Calculated properties

When Nb3W3Ga2 (R32) is calculated with LAK (remark: doubtful: it includes the strain energy of another functional's geometry), the enthalpy of mixing ΔH_mix from the Pm-3n end members W3Ga and Nb3Ga is 31.17 meV/atom.